Computed values

We ran optB88-vdW//rev-vdW-DF2 on C2H2* dissociation to CHC* + H* at the (10-15) surface of ruthenium (remark: not checked against measurements) and found that its ΔrE for separately adsorbed species is -0.54 eV.